Q: What does r²SCAN with the gap of HSE06, with independent particles give for orthorhombic CdZnS₂ (space group Pna2₁)?
A: The largest principal value of the long-wavelength refractive index n_∞ is 2.30 and the oscillator energy in the single-oscillator model of refractive index dispersion is 6.6 eV.

Q: What does r²SCAN give for tetragonal PrHg₆ (space group P4/mmm)?
A: The formation energy per atom is -0.26 eV/atom.

Q: What does r²SCAN give for the hexagonal Sc₂O₂S(10-10) surface (space group P6₃/mmc)?
A: The ionization energy is 5.99 eV.

Q: What does r²SCAN give for tetragonal Pd₂AgZn (space group I4/mmm)?
A: The ρ is 10.62 g/cm³, the formation energy with respect to competing phases is 60 meV per atom, the atomisation energy per atom is 3.45 eV/atom and the DOS at the Fermi level is 0.21 per eV per atom.

Q: What does HSE06 with spin-orbit coupling where it matters, at 300 K give for monoclinic Hf₃O₂S₄ (space group C2/m) (carriers: electrons)?
A: The conduction-band DOS effective mass from HSE06 is 2.21 m_e.

Q: What does HSE06 give for rhombohedral ZnAl₄P₄S (space group R3m)?
A: The formation energy per atom is -0.78 eV/atom.

Q: What does r²SCAN give for monoclinic BP₄O₇N₃ (space group Cc)?
A: The bulk elastic modulus is 60 GPa.

Task: estimate the HSE06 result for monoclinic Li₂BaMo₂O₈ (space group C2/c).
Answer: theoretical band gap 5.87 eV

Task: estimate the r²SCAN result for cubic HgGa₂O₄ (space group Fd-3m).
Answer: shear modulus μ 50 GPa and E-modulus 137 GPa

Task: estimate the r²SCAN, from the optical spectrum result for tetragonal NaLi₂Ti₄O₈ (space group P-4m2) (wavelength: 555, thickness: 200).
Answer: free-carrier plasma frequency ω_p 2.45 eV

Q: What does r²SCAN give for monoclinic V₃W₆Mo₂ (space group C2/m)?
A: The r2SCAN-calculated λ × mean-squared phonon energy is 127 meV² and the α²F-weighted log-average phonon energy from r2SCAN is 22.3 meV.

Q: What does Boltzmann equation in r²SCAN+rVV10 give for BaCeAs2 (space group R-3m) (temperature: 300)?
A: The r2SCAN BTE lattice thermal conductivity at 300 K, averaged over x, y and z is 8.66 W/mK, the lattice thermal conductivity along the least conductive direction at 300 K (BTE, r2SCAN) is 7.94 W/mK, the r2SCAN Boltzmann-transport lattice thermal conductivity anisotropy (highest/lowest direction) at 300 K is 1.14, the mean relative phonon linewidth at 300 K (BTE, r2SCAN) is 0.66 % and the r2SCAN BTE coherent share of κ_lat at 300 K is 0.66 %.

Q: What does r²SCAN give for tetragonal SbBO₄ (space group I4₁/amd) (temperature: 300)?
A: The maximum directional lattice thermal conductivity at 300 K from the Boltzmann transport equation with r2SCAN is 28.43 W/mK, the Tr(κ_L)/3 of the isotopically pure material at 300 K (BTE, r2SCAN functional) is 24.49 W/mK, the Γ_4ph/Γ_total of heat-carrying phonons at 300 K (r2SCAN, BTE) is 2.5 %, the phonon MFP at 50% of cumulative κ_L at 300 K from the Boltzmann transport equation with r2SCAN is 75.8 nm, the r2SCAN phonon thermal conductivity in the a direction at 300 K from Boltzmann transport theory is 22.23 W/mK and the lattice thermal conductivity along the b axis at 300 K (BTE, r2SCAN) is 22.23 W/mK.

Task: estimate the r²SCAN result for tetragonal Li₃LaBi₂Te₂O₁₂ (space group I4₁/acd).
Answer: volume 12.6 A^3/atom

Q: What does phonons alone in r²SCAN, at 300 K give for tetragonal ScAu₄ (space group I4/m)?
A: The electron mean free path λ at 300 K (r2SCAN) is 16.4 nm.

Task: estimate the r²SCAN result for tetragonal CsCaLaNi₆P₆ (space group P4/nmm).
Answer: square root of the Fermi-surface average of v_F² 4.22 10⁵ m/s, plasma frequency along the a axis 4.50 eV, plasma energy along the b direction 4.50 eV, unscreened plasma frequency along c 0.48 eV and ω_p,mid/ω_p,min 9.4

Task: estimate the r²SCAN result for orthorhombic CuIr₃O₈ (space group Cmmm).
Answer: highest magnetic moment on any atom 0.78 μ_B, saturation magnetic polarisation J_s 0.00 T, abs(P(E_F)) 0.00 % and magnetic energy difference ΔE = E_other − E_FM (lowest-energy other order) -29.7 meV per magnetic atom

Task: estimate the r²SCAN result for monoclinic NaCa₂Zn₄N₄F (space group P2₁/m).
Answer: shear modulus μ 64 GPa and E-modulus 160 GPa

Task: estimate the evGW0 from r²SCAN result for AuGaO2 (space group R-3m).
Answer: lowest direct quasiparticle bandgap at the evGW₀ level 2.98 eV

Q: What does r²SCAN's bands fitted to HSE06's (with spin-orbit coupling) give for orthorhombic CdZnAsP (space group P2₁2₁2₁) (temperature: 600, bands: hse06, carriers: holes, doping: 19)?
A: The energy gap E_g of the band structure used, at the HSE06+SOC level is 0.90 eV.

Q: What does r²SCAN give for La2Ge3Te5Se5 (space group Pmn21) (wavelength: 633, thickness: 10)?
A: The b* is -6, the chroma C* is 7, the solar absorption efficiency of a flat surface is 51 %, the light transmittance τ_v of a layer of thickness 10 nm under daylight illumination is 52 %, the bandwidth of hyperbolic dispersion is 1.40 eV and the polarization contrast in reflectance at 633 nm is 16 points.

Task: estimate the r²SCAN result for MoRu3Ge3Si (space group R3).
Answer: magnetic moment per atom 0.00 μ_B/atom

Q: What does r²SCAN+rVV10 give for monoclinic GaSbSe (space group P2/m)?
A: The theoretical lowest direct bandgap is 0.84 eV.

Task: estimate the GGA-PBEsol result for orthorhombic Mo₃GeSi₅ (space group Fmm2).
Answer: magnetic moment per atom 0.00 μ_B/atom